At the PBEsol level, the neutral Ni self-interstitial (Ni_i) in Sc2NiAl8 (space group P4/mmm, No. 123) (44-atom simulation cell, with respect to the elemental phases) shows a defect formation energy of -0.46 eV. According to PBEsol, a neutral vacant Ga site (Va_Ga) (site 3 of 4) in In4Ga4P3As5 (space group Pm, No. 6) (32-atom simulation cell, with respect to the elemental phases) has a defect formation energy of 3.44 eV. At the BEEF-vdW level, a neutral vacant Hf site (Va_Hf) in Mg5HfAg4 (space group P4/mmm, No. 123) (40-atom simulation cell, with respect to the elemental phases) (remark: doubtful: it includes the strain energy of another functional's geometry) shows a defect formation energy of 1.81 eV. At the HSE06 level, a neutral vacant In site (Va_In) in Ag9In2Ga (space group P4/mmm, No. 123) (24-atom simulation cell, with respect to the elemental phases) (remark: doubtful: it includes the strain energy of another functional's geometry) shows a defect formation energy of 0.73 eV. At the r2SCAN+rVV10 level, the neutral F self-interstitial (F_i) in HgMnF6 (space group R-3, No. 148) (32-atom simulation cell, with respect to the elemental phases) shows a defect formation energy of 0.84 eV. At the r2SCAN+SOC level, a neutral vacant Zn site (Va_Zn) (next to 8 Rh, 1 Sb and 5 Zn) in Rh4Zn3Sb (space group I4/mmm, No. 139) (32-atom simulation cell, with respect to the elemental phases) shows a defect formation energy of 2.12 eV. At the r2SCAN level, a neutral Te vacancy (3-fold site) in LaZrTe3 (space group C2/m) (30-atom cell, from the pure elements) shows a defect formation energy of 3.68 eV. According to MS-PBEl, a neutral vacant Ir site (Va_Ir) (site 2 of 4) in Y3ZrIr8 (space group Cm, No. 8) (36-atom simulation cell, with respect to the elemental phases) (remark: doubtful: it includes the strain energy of another functional's geometry) has a defect formation energy of 2.55 eV. According to PBEsol, a neutral vacant Ga site (Va_Ga) (site 1 of 2) in InGa3As2Sb2 (space group Pmm2, No. 25) (32-atom simulation cell, with respect to the elemental phases) has a defect formation energy of 2.18 eV. At the r2SCAN level, a neutral vacant Co site (Va_Co) in full-Heusler CrCo2Ge (32-atom simulation cell, with respect to the elemental phases) shows a defect formation energy of 1.22 eV. At the HSE06 level, a neutral Zn vacancy in W2Rh3Zn (space group P4/mmm) (24-atom cell, from the pure elements) (remark: doubtful: it includes the strain energy of another functional's geometry) shows a defect formation energy of 2.82 eV. At the HSE06 level, a neutral vacant F site (Va_F) (site 1 of 3) in KTi2F7 (space group Cmmm, No. 65) (30-atom simulation cell, with respect to the elemental phases) (remark: doubtful: it includes the strain energy of another functional's geometry) shows a defect formation energy of 5.38 eV.